At the TM level, the (100) surface of BaAu2InSn in I-4m2 (4.6 Å film) shows a work function of 3.59 eV. At the DFT-LDA level, a (0001)-oriented surface of ScPt₃Ga₃ in R3̄, #148 (11.7 Å film) (remark: doubtful: it includes the strain energy of another functional's geometry) shows a surface energy of 1.63 J/m2. At the PBE0-1/3 level, a zinc dopant on an indium site (Zn_In) in Cu₂InAlO₄ in Imm2, #44 (1 in 4) (remark: doubtful: the cell isn't fully relaxed) shows a computed widest gap near the Fermi level of 1.664 eV, a net spin moment of the cell of 1 μB and a largest spin moment on one atom of 0.601 μB. At the DFT (PBEsol) level, a (110)-oriented surface of Nb₃Ru₄Al in P4/mmm, #123 (8.7 Å film) shows a computed band gap of 0.00 eV.